- Mg-Au-Zn compound Mg$_{3}$Au$_{2}$Zn$_{4}$ (C2/m, No. 12), (010)-oriented surface, 4.3-Å-thick slab: PBEsol D(E) averaged from about 0.2 eV below to about 0.2 eV above E$_{F}$ 0.484 states/eV per atom
- V-W-Mo-Ru compound VWMoRu (F$\bar{4}$3m, No. 216), (110)-oriented surface, 8.7-Å-thick slab: MS1 D(E) averaged from about 0.2 eV below to about 0.2 eV above E$_{F}$ 0.838 states/eV per atom
- zirconium cobalt phosphide ZrCo$_{2}$P$_{2}$, (100)-cut slab, approximately 7 Å thick, indexed in the unit cell of the ordered structure: HSE12 D(E) averaged from about 0.2 eV below to about 0.2 eV above E$_{F}$ 0.241 states/eV per atom, spin polarisation near the Fermi level 16.41 %, largest on-site spin moment 1.405 μB
- copper aluminum selenide CuAl$_{2}$Se$_{4}$ (I$\bar{4}$2m, No. 121), (101)-oriented surface, 19.1-Å-thick slab: r2SCAN D(E) averaged from about 0.2 eV below to about 0.2 eV above E$_{F}$ 0.675 states/eV per atom
- V-Ga compound VGa$_{3}$ (I4/mmm, No. 139), (100)-oriented surface, 9.2-Å-thick slab: PBEsol D(E) averaged from about 0.2 eV below to about 0.2 eV above E$_{F}$ 0.652 states/eV per atom
- rutile-type iridium oxide (101), 12.9-Å-thick slab: r2SCAN D(E) averaged from about 0.2 eV below to about 0.2 eV above E$_{F}$ 0.510 states/eV per atom
- hafnium aluminum nitride Hf$_{6}$Al$_{2}$N (Fm$\bar{3}$m, No. 225), (111)-oriented surface, 10.0-Å-thick slab: r2SCAN+SOC D(E) averaged from about 0.2 eV below to about 0.2 eV above E$_{F}$ 0.973 states/eV per atom
- Y-Sc-Pd-Zn compound YSc$_{2}$Pd$_{4}$Zn (R$\bar{3}$m, No. 166), (11$\bar{2}$0)-oriented surface, 9.1-Å-thick slab: HISS D(E) averaged from about 0.2 eV below to about 0.2 eV above E$_{F}$ 0.485 states/eV per atom
- TiVMoCo (P4mm), (110) surface, 4.3 Å film: LDA D(E) averaged from about 0.2 eV below to about 0.2 eV above E$_{F}$ 1.218 states/eV per atom
- VW, (001) film, about 9 Å thick ({110} on the underlying cubic axes), with Ti for the outermost V: r2SCAN D(E) averaged from about 0.2 eV below to about 0.2 eV above E$_{F}$ 0.969 states/eV per atom
- rubidium niobium chloride Rb$_{2}$NbCl$_{6}$ (Fm$\bar{3}$m, No. 225): r2SCAN+SOC D(E) averaged from about 0.2 eV below to about 0.2 eV above E$_{F}$ 1.117 states/eV per atom
- V-Rh compound VRh (Cmmm, No. 65), (100)-oriented surface, 11.5-Å-thick slab: r2SCAN D(E) averaged from about 0.2 eV below to about 0.2 eV above E$_{F}$ 1.083 states/eV per atom
- Nb-In compound Nb$_{5}$In (P4/mmm, No. 123), (110)-oriented surface, 9.6-Å-thick slab: optB88-vdW D(E) averaged from about 0.2 eV below to about 0.2 eV above E$_{F}$ 1.137 states/eV per atom
- Pt2SnBi, (001) film, about 15 Å thick ({10-10} on the underlying hexagonal axes), with P for the outermost Bi: N12 (remark: doubtful) D(E) averaged from about 0.2 eV below to about 0.2 eV above E$_{F}$ 0.567 states/eV per atom
- Mg-Ir-Pd-In compound Mg$_{3}$Ir$_{2}$PdIn$_{3}$, (10$\bar{1}$0)-cut slab, thickness: approx. 13 Å, indexing: ordered cell, substitution: Hg for outermost In: PBEsol D(E) averaged from about 0.2 eV below to about 0.2 eV above E$_{F}$ 0.465 states/eV per atom
- Ru-Cu-Al compound Ru$_{2}$CuAl$_{3}$ (Pmma, No. 51), (100)-oriented surface, 10.4-Å-thick slab: HSE06 D(E) averaged from about 0.2 eV below to about 0.2 eV above E$_{F}$ 0.371 states/eV per atom